r2SCAN-D4//ωB97X-D3(BJ) predicts that the reaction SnH₂Br(g) → SnHBr(g) + H(g) (remark: not checked against measurements) has a D_0 of 1.69 eV.
r²SCAN predicts that amorphous indium gallium oxide (In:Ga = 1:2 in atomic ratio) with interstitial fluorine (site of a twofold-coordinated fluoride anion at charge -1, F–Ga distances of 1.91 and 2.29 Å, Fermi energy at the conduction band edge, with respect to ½F₂) (remark: a learned potential made the glass; not checked against measurements; one site in one model) has an energy required to form the defect in charge state -1 of -3.27 eV.
a collision-limit estimate on ωB97M-V//PBE0-D3(BJ) predicts that the gas-phase reaction YCl → Y + Cl (remark: not checked against measurements) has a maximum possible log10 k∞ at 200 °C, k∞ in s⁻¹ of -41.1, a maximum possible log10 k∞ at 300 °C, k∞ in s⁻¹ of -31.3 and a maximum possible log10 k∞ at 400 °C, k∞ in s⁻¹ of -24.4.
ωB97M-V/SMD//B3LYP-D4 predicts that H₃PO₄ attack on the germanium model cluster Ge(GeH₃)(OH)₂-GeH₃ with Ge–Ge bond rupture in aqueous solution (3 extra explicit H2O, [etchant] = 1 M, associative pathway) (remark: this method missed its lab check; the change with temperature is unreliable; ωB97M-V's barriers for Ge and SiGe are far above those from measured etch rates) has a maximum Gibbs energy rise from the reactants or any minimum to a later transition state at 80 °C of 156.2 kJ mol⁻¹, a log10 of the Eyring rate constant per bond (s⁻¹) at 80 °C and 1 M etchant of -10.2, a maximum Gibbs energy rise from the reactants or any minimum to a later transition state at 160 °C of 175.3 kJ mol⁻¹ and a log10 of the Eyring rate constant per bond (s⁻¹) at 160 °C and 1 M etchant of -8.2.
HSE06 on r2SCAN geometries predicts that an O atom (bonded to 2 In and 2 Zn; 3.75 Å from the defect) at an O vacancy holding two H (charge +2; as one H on metal and a hydroxyl; the missing O was bonded to 4 In; nearest metals In at 1.9 Å, In at 2.2 Å, In at 2.3 Å, In at 2.3 Å and Zn at 3.5 Å) in amorphous indium-zinc oxide (1:1 In:Zn) (remark: such values missed their lab check; a learned potential made the glass) has a ¹⁷O quadrupolar coupling constant C_Q of 3.68 MHz.
RPBE + Boltzmann transport gives AuCu3-type ScGa₃ (remark: the same calculation in r2SCAN missed its lab check) a phonon-limited electrical resistivity at 295 K of 14.1 μΩ·cm, a phonon-limited electrical resistivity at 373 K of 17.9 μΩ·cm and a phonon-limited electrical resistivity at 673 K of 31.8 μΩ·cm.
RPBE on r2SCAN+rVV10 geometries predicts that one Cd atom on a free-standing h-BN monolayer with a four-atom vacancy (one N atom plus its three nearest neighbors removed) (remark: the same calculation in r2SCAN+rVV10 missed its lab check) has an E_sheet + E_free atom − E_sheet+atom at the most stable site of 1.86 eV and an energy at the most stable site relative to an adatom on the pristine sheet of -1.98 eV.
r²SCAN predicts that InP (F-43m) at 6.25% O occupancy of the P site (1.2×10²¹ O atoms per cm³) (host at its undoped r2SCAN+rVV10 lattice constants, with regularly spaced neutral dopants) (remark: not checked against measurements) has an average relative lattice constant change expected on relaxing the supercell of -0.729 %, a ratio of linear lattice strain to dopant concentration, ε/N of -5.95 Å3 and a calculated change in Eg due only to the lattice strain from the dopants of 0.128 eV.
RPBE ΔSCF on r2SCAN+rVV10 geometries predicts that a C atom (bonded to 2 H and 2 F) of gaseous difluoromethane (CH2F2) (isolated molecule) has a C 1s core ionization energy (vacuum-level reference, calibrated using one measured peak) of 296.12 eV and a C 1s core-level shift with respect to C bound to 4 H atoms in gaseous CH₄ of 5.28 eV.
ωB97M-V without VV10//ωB97X-D3(BJ) gives gaseous VO(OMe)2 (name: dimethoxooxovanadium) a μ_tot of 1.26 D.
optB88-vdW//rev-vdW-DF2 gives Ta(C₂H₅)Br₄_ads → Ta(C₂H₄)Br₄_ads + H_ads on aluminum-terminated Al₃Ta(110) (remark: the same calculation in rev-vdW-DF2 missed its lab check; the barrier may be too low, as DFT didn't follow the whole path) an Ea from the adsorbed reactant of 0.56 eV.
CCSD(T)//ωB97X-D3(BJ) gives gaseous BCl2(OMe) (name: dichloro(methoxy)borane) (remark: not checked against measurements; the ion is at best metastable) an EA (adiabatic) of -0.31 eV and a vertical photodetachment energy of the anion of 1.57 eV.
ωB97M-V/SMD//B3LYP-D4 with no outer waters gives aqueous [La(C2O4)(H2O)7]⁺ (capped square antiprismatic, singlet, ligand bound by 2 carboxyl O; ligand, in any protonation state: oxalate) a lowest La–O(carboxyl) Wiberg bond index of 0.32, a highest La–O(carboxyl) Wiberg bond order of 0.33, a minimum lanthanum–water Wiberg bond index of 0.22 and a maximum La–OH₂ Wiberg bond index of 0.24.
binary-encounter-Bethe (BEB) theory on Hartree-Fock orbitals with an ωB97M-V threshold predicts that gaseous SnOBr2 (name: dibromooxotin) (remark: not checked against measurements) has a Maxwellian EII rate coefficient at kT_e = 2 eV of 2.5e-16 m³/s, a Maxwellian EII rate coefficient at kT_e = 3 eV of 2.4e-15 m³/s, a Maxwellian EII rate coefficient at kT_e = 5 eV of 1.7e-14 m³/s and a Maxwellian EII rate coefficient at kT_e = 10 eV of 8.8e-14 m³/s.
HSE06 ΔSCF on r2SCAN+rVV10 geometries predicts that a C atom (bonded to 2 H, C and Ga, and to Al of the surface) of intact adsorbed GaEt3 on bare alpha-Al₂O₃ (0001) (at a coverage of 0.73/nm²) (remark: its lab check passed, but had no case like this; at best metastable, as a reacted form is lower) has a binding energy Eb of the carbon 1s level with respect to the vacuum level of the surface without adsorbates (calibrated to one measured line) of 289.38 eV.
r2SCAN on r2SCAN+rVV10 geometries predicts that a C atom (bonded to 3 C and Ru; one of 2 alike) of intact adsorbed tricarbonyl(2,3-dimethylbutadiene)ruthenium on bare TiN(100) surface (at a coverage of 0.86/nm²) has a Bader charge on C in the ground state of -0.06 e.
RPBE//rev-vdW-DF2 gives SiH3SiH2 adsorbed on Ir(111) precovered with 3.1 acac per nm² (1.61 nm² cell, acac: acetylacetonate) (remark: the same calculation in rev-vdW-DF2 missed its lab check on clean surfaces; the layer rearranges into a higher form than its reference, and a lower one may exist; the layer has a lower arrangement that the search missed; the search may have missed a lower arrangement of the layer) an E_f (vs. SiH₄(g), H₂(g)) of 0.50 eV.
r2SCAN+rVV10//rev-vdW-DF2 predicts that SiH₂Cl adsorbed on the (111) facet of NiSi₂ with Si as the terminating layer (remark: the same calculation in rev-vdW-DF2 missed its lab check) has a ΔE_form with SiH₄, HCl and H₂ gases as the energy reference of -1.64 eV.
HSE06-D3(BJ)//r2SCAN+rVV10 predicts that the reaction Hhfac → hfac* + H* (by O-H scission, opening one of the surface's Si-N bonds; Hhfac = hexafluoroacetylacetone (enol)) on amorphous Si₃N₄ with 4.3×10¹⁴ cm⁻² NH₂ and 4.3×10¹⁴ cm⁻² NH (surface cell area 1.16 nm²) (remark: not checked against measurements; its edge-sharing tetrahedra may be unusually reactive; one patch of a glass that a learned potential made; the slab has a lower form) has a reaction energy from the separated reactants to the adsorbed products of -0.76 eV.
ωB97M-V/C-PCM//B3LYP-D4 gives the aqueous cleavage of the Si-O bond of Si(OSiH3)2(SiH3)-OSiH3 (a cluster model of silicon's native oxide) by water (extra explicit H2O: 3, medium: pure water, mechanism: associative) (remark: this method missed its lab check) a maximum Gibbs energy rise from the reactants or any minimum to a later transition state at 25 °C of 107.4 kJ mol⁻¹ and a log₁₀(k_TST/s⁻¹) per bond (pure H₂O, 25 °C) of -6.0.
transition-state theory on rev-vdW-DF2//r2SCAN+rVV10 predicts that the reaction Ru(C6H6)(chd·H)* + H2 → RuH(C6H6)(chd·H)* + H* (with that H on an atom that held the fragment) on methylated amorphous SiO2 (a model of SiOCH), with 2.8 Si-CH3 and 1.4 OH per nm², carrying the product of O-H* + Ru(C6H6)(chd) → O-Ru(C6H6)(chd·H)* (surface cell area 1.45 nm², p = 10 Pa) (remark: not checked against measurements; a lower path may exist; one patch of a glass that a learned potential made; the slab may have a lower form; with estimated vibrations) has a log10 k_fwd (k_fwd in s⁻¹, adsorbed reactant) at 250 °C of -1.4.
ωB97X-D3(BJ) predicts that the transition state of the gas-phase abstraction MoF6 + CH3 → MoF5 + CH3F (doublet path) has a length of the Mo-F bond being cleaved of 1.85 Å, a Mayer bond order for the Mo-F bond being cleaved of 0.83, an interatomic distance R(C-F) of the incipient bond of 2.28 Å and a forming-bond C-F Mayer BO of 0.10.
transition-state theory on r2SCAN-D4//PBE0-D3(BJ) predicts that the gas-phase reaction La(iPrCp)3 + H2O → La(iPrCp)2(OH) + iPrCpH (remark: not checked against measurements; the saddle lies below the separated products; the barrier from the reactants' complex may be much higher) has a log10(k_obs/s⁻¹) under pseudo-first-order conditions, 100 Pa co-reactant, 200 °C of 0.9, a log10(k_obs/s⁻¹) under pseudo-first-order conditions, 100 Pa co-reactant, 300 °C of 1.2 and a log10(k_obs/s⁻¹) under pseudo-first-order conditions, 100 Pa co-reactant, 400 °C of 1.4.
transition-state theory on rev-vdW-DF2//r2SCAN+rVV10 (no better than guessing on published processes) predicts that the initial uptake of Hf(NO3)4 with no inhibitor on bare W(110) versus amorphous SiO2 with 4.1 OH per nm² (precursor at 10 Pa) (remark: this method missed its lab check on sticking probabilities; first steps on ideal surfaces, not a film's selectivity; one patch of a glass that a learned potential made; the slab has a lower form; this approach missed its lab check on selectivity; uptake on W(110) may be too high) has a log10 of the uptake selectivity for W(110) over SiO₂ (ratio of rates) at 150 °C of 4.7, a log10 of the uptake selectivity for W(110) over SiO₂ (ratio of rates) at 250 °C of 5.0 and a log10 of the uptake selectivity for W(110) over SiO₂ (ratio of rates) at 350 °C of 5.2.